First-principles data

crystal	symmetry	system	theory	remark	result
alpha-quartz SiO2	P3221	F on O's site next to S on O's site, net spin 1 μB at charge 0 and 0 μB at charge -1, in a metastable form at charge 0	HISS	it has rearranged away from the named sites; one charge is never the lowest (negative U); this method missed its lab check	transition level above valence band (0/-1) 5.11 eV; transition level below conduction band (0/-1) 3.86 eV
amorphous Ga-Zn oxide (Ga:Zn = 2:1)	-	Ga atom (bonded to 4 O; 3.06 Å from the defect) at interstitial H (charge -1; as a hydroxyl; nearest metals Zn at 2.3 Å, Ga at 2.4 Å, Zn at 2.9 Å, Ga at 2.9 Å and Ga at 3.1 Å)	HSE06 on r²SCAN geometries	such values missed their lab check; a learned potential made the glass; metals trap two of the electrons; includes a lasting rearrangement of the glass	quadrupole coupling C_Q of ⁷¹Ga 20.2 MHz
unterminated 4H-SiC(11-20) surface	-	Si atom (in ClH2Si; bonded to 2 H and Cl, and to C of the surface) of reacted SiH2Cl2 (split into ClH2Si (on C and Si) and Cl (on Si)), areal coverage of 0.93 per square nanometer	r²SCAN ΔSCF on r²SCAN+rVV10 geometries	its lab check passed, but had no case like this; other products may be lower	core-level Si 2p3/2 binding energy (from the vacuum level of the adsorbate-free surface, calibrated to one measured line) 107.22 eV; core-level Si 2p3/2 binding-energy shift (relative to the substrate's own line) 1.68 eV; initial-state part of the Si 2p3/2 shift (relative to the substrate's own line) 1.38 eV; final-state (screening) part of the Si 2p3/2 shift (relative to the substrate's own line) 0.30 eV
hexagonal Ti2AlN	P63/mmc	MAX phase, relaxed shear along [2-1-10] on (0001)	RPBE	-	true shear stress (at 1.4% shear strain) 1.71 GPa; true shear stress (at 3.5% shear strain) 4.20 GPa; true shear stress (at 7% shear strain) 7.95 GPa; true shear stress (at 10.5% shear strain) 10.8 GPa; true shear stress (at 12.2% shear strain) 11.8 GPa; true shear stress (at 14% shear strain) 12.5 GPa
AlN(0001) with OH on three in four of the top Al atoms and H2O on the rest	-	recoil ejection of Al(OH2) from the surface, whole Al(OH2) group kicked along the outward surface normal, 3 Al–N bonds to the surface, group's Al atom 2.36 Å below the topmost atom, 1.00 nm² cell, 0 K	r²SCAN+rVV10 on r²SCAN geometries	not checked against measurements	frozen-atom removal energy (to take neutral Al(OH2) far away with every atom frozen) 15.34 eV
amorphous In-Ga-Zn-O (In:Ga:Zn = 1:1:4)	-	15 O atoms (those within 4 Å of the defect) at an O vacancy holding one H (charge -1; as H on metal; the missing O was bonded to 1 Ga and 2 Zn; nearest metals Ga at 1.6 Å, Zn at 1.7 Å, Zn at 2.3 Å, Zn at 3.1 Å and Zn at 3.2 Å)	r2SCAN	not checked against measurements; a learned potential made the glass; metals trap two of the electrons, and in HSE06 such forms are almost never as stable as charge +1; without the cell's charged background, about 0.2 eV higher per unit of positive charge	mean initial-state O 1s binding-energy shift (relative to the same atoms without the defect) -0.03 eV
cubic platinum dialuminide	Fm-3m	fluorite structure, uniaxial compression along [111], other stress components relaxed	r2SCAN	past the first instability in r2SCAN	true compressive stress (at 20% compressive strain) 30.2 GPa; true compressive stress (at 22% compressive strain) 32.8 GPa; true compressive stress (at 24% compressive strain) 31.9 GPa
the gas-phase oxidative addition Rh(C2H4)2(acac) + HF → RhH(C2H4)2(acac)F	-	acac: acetylacetonate	r²SCAN-D4//ωB97X-D3(BJ)	the same calculation in ωB97M-V missed its lab check on transition metals' reaction enthalpies	reaction enthalpy at 298 K 45.5 kJ/mol
transition-state structure for N diffusing into the Nb(110) slab	-	N coverage 1.6 atoms/nm², between the most stable surface site and the most stable subsurface site up to 2.15 Å deep	rev-vdW-DF2	-	height of N above the clean surface's top atoms -0.19 Å; distance from N to the nearest Nb 1.95 Å; Bader charge of N -1.49 e
O_i in a-In-Zn-O (In:Zn = 5:1)	-	site hosting a peroxo group at defect charge 0, one O having In neighbors at 2.26 and 2.33 Å, its partner Zn at 2.06 Å and In at 2.29 and 2.36 Å	HSE06	a learned potential made the glass; not checked against measurements, and a related check on crystals missed; the RPA puts such levels lower in energy; one site in one model; includes a lasting rearrangement of the glass	transition level below conduction band (0/-2) 0.49 eV
NiCl adsorbed on the CH3-precovered (5.2 nm⁻²), Ni/Si-terminated NiSi(111) surface	-	periodic surface cell of 1.16 square nanometres	optB88-vdW//rev-vdW-DF2	the same calculation in rev-vdW-DF2 missed its lab check on clean surfaces	formation energy (against Ni(s), HCl(g) and H2(g)) -1.17 eV; change in adsorption energy from the clean surface (positive if weaker) 0.73 eV
an O vacancy near the interface of amorphous Al2O3 on ZnO(11-20)	-	1.7 Å into the amorphous Al2O3 from interface 1, total charge +2, reaction: H in the O vacancy + H on a nearby anion → the vacancy + H2	HISS	one path at one site in one model; not checked against measurements	forward barrier 0.58 eV; reverse barrier 0.57 eV; reaction energy (final less initial state) 0.01 eV